DFT results

RPBE gives a hexagonal Mn6DyGe6(10-10) slab in No. 191 a RPBE ΔE_ads(*H) of -0.36 eV, a RPBE ΔE_ads(*N) of -1.14 eV and a RPBE adsorption energy difference E_ads(H) − E_ads(N) of 0.785 eV.
RPBE gives the (011) surface of Pt3Si in Pnma a RPBE ΔE_ads(*H) of -0.41 eV, a *OH adsorption energy ΔE from RPBE of -0.17 eV and a RPBE adsorption energy of H relative to that of OH of -0.23 eV.
RPBE gives Hf3ZrN2 in C2/m a RPBE ΔE_ads(*H) of -1.28 eV, a RPBE ΔE_ads(*N) of -2.75 eV and a RPBE adsorption energy difference E_ads(H) − E_ads(N) of 1.464 eV.
RPBE gives a B2 iron rhodium(110) slab in No. 221 a RPBE ΔE_ads(*H) of -0.39 eV, a *OH adsorption energy ΔE from RPBE of -0.20 eV and a RPBE adsorption energy of H relative to that of OH of -0.20 eV.
RPBE gives a monoclinic Pd5Se4(10-2) slab in No. 14 a RPBE ΔE_ads(*H) of 0.10 eV.
RPBE predicts that an orthorhombic tungsten hemicarbide(111) slab has a RPBE ΔE_ads(*H) of -0.85 eV.
RPBE predicts that an orthorhombic Sn3Co(100) slab in No. 64 has a RPBE ΔE_ads(*H) of 0.37 eV.
RPBE gives tetragonal In4GeSb2Te in No. 121 (remark: +0.24 eV on another face) a RPBE ΔE_ads(*H) of 0.47 eV.
RPBE gives tetragonal BiIn2Ca in No. 123 (remark: +0.53 eV on another face) a RPBE ΔE_ads(*H) of 0.32 eV.
RPBE gives an orthorhombic Mn2B3(131) slab in No. 63 a RPBE ΔE_ads(*H) of -0.43 eV, a *OH adsorption energy ΔE from RPBE of -0.55 eV and a RPBE adsorption energy of H relative to that of OH of 0.12 eV.
RPBE gives a monoclinic YLa4Te7(001) slab in No. 8 a RPBE ΔE_ads(*H) of -0.17 eV, a *OH adsorption energy ΔE from RPBE of -1.52 eV and a RPBE adsorption energy of H relative to that of OH of 1.36 eV.
RPBE predicts that a tetragonal InPd5As(112) slab in No. 123 has a RPBE ΔE_ads(*H) of -0.46 eV, a RPBE ΔE_ads(*O) of 1.50 eV and a RPBE adsorption energy difference E_ads(H) − E_ads(O) of -1.95 eV.
RPBE predicts that a tetragonal TaZrN(001) slab in No. 129 has a RPBE ΔE_ads(*H) of 0.35 eV, a RPBE ΔE_ads(*O) of -0.01 eV and a RPBE adsorption energy difference E_ads(H) − E_ads(O) of 0.36 eV.
RPBE gives a rhombohedral AuAgPd2(0001) slab in No. 160 a RPBE ΔE_ads(*H) of 0.35 eV.
RPBE gives the (211) surface of Nb4NiGa in P4/mcc a RPBE ΔE_ads(*H) of -0.88 eV, a RPBE ΔE_ads(*N) of -2.23 eV and a RPBE adsorption energy difference E_ads(H) − E_ads(N) of 1.35 eV.
RPBE gives an orthorhombic Ni2CoTi(100) slab in No. 38 a RPBE ΔE_ads(*H) of -0.66 eV, a RPBE ΔE_ads(*S) of -2.30 eV and a RPBE adsorption energy difference E_ads(H) − E_ads(S) of 1.63 eV.
RPBE predicts that a tetragonal TaHf5Ge4(100) slab in No. 83 (slab: large) has a RPBE ΔE_ads(*H) of -1.04 eV, a *OH adsorption energy ΔE from RPBE of -2.587 eV and a RPBE adsorption energy of H relative to that of OH of 1.54 eV.
RPBE predicts that the (110) surface of Zn3TeS2 in Cmc21 has a RPBE ΔE_ads(*H) of 1.62 eV.
RPBE predicts that an orthorhombic Ti3SiO(010) slab in No. 63 (slab: large) has a RPBE ΔE_ads(*H) of -0.84 eV.
RPBE gives a tetragonal Ni4MgAs2(211) slab in No. 136 a RPBE ΔE_ads(*H) of -0.46 eV, a RPBE ΔE_ads(*N) of 0.43 eV and a RPBE adsorption energy difference E_ads(H) − E_ads(N) of -0.88 eV.
RPBE predicts that a hexagonal Ru3Co3Y2B4(0001) slab in No. 191 has a RPBE ΔE_ads(*H) of -0.85 eV.
RPBE predicts that a tetragonal GaZn2CuTe4(102) slab in No. 121 has a RPBE ΔE_ads(*H) of 0.43 eV.
RPBE gives the (110) surface of Ta3Ge in P42/n a RPBE ΔE_ads(*H) of -0.77 eV, a *OH adsorption energy ΔE from RPBE of -1.493 eV and a RPBE adsorption energy of H relative to that of OH of 0.72 eV.
RPBE predicts that the (001) surface of ZrGe in Pnma (slab: large) has a RPBE ΔE_ads(*H) of -0.013 eV.
RPBE predicts that a tetragonal TlPd5As(001) slab in No. 123 has a RPBE ΔE_ads(*H) of -0.18 eV.
RPBE predicts that a cubic ordered Ta0.25Nb0.75(110) slab in No. 225 has a RPBE ΔE_ads(*H) of -0.84 eV, a *OH adsorption energy ΔE from RPBE of -1.564 eV and a RPBE adsorption energy of H relative to that of OH of 0.73 eV.
RPBE gives the (111) surface of LuGe2 in Cmcm a RPBE ΔE_ads(*H) of 0.18 eV.
RPBE gives a tetragonal Bi2MgCa(102) slab in No. 129 a RPBE ΔE_ads(*H) of 0.34 eV.
RPBE gives a tetragonal Zn12Sm(101) slab in No. 139 (remark: relaxed again to a volume 9% larger than its try's) a RPBE ΔE_ads(*H) of 0.08 eV.
RPBE gives the (0001) surface of Li5In4 in P-3m1 a RPBE ΔE_ads(*H) of 0.24 eV, a *OH adsorption energy ΔE from RPBE of -1.49 eV and a RPBE adsorption energy of H relative to that of OH of 1.73 eV.
RPBE gives a tetragonal ruthenia(110) slab in No. 136 a RPBE ΔE_ads(*H) of -1.01 eV.
RPBE gives a hexagonal Mn6ZrGe6(0001) slab in No. 191 a RPBE ΔE_ads(*H) of -0.68 eV, a RPBE ΔE_ads(*Cl) of -0.97 eV and a RPBE adsorption energy difference E_ads(H) − E_ads(Cl) of 0.29 eV.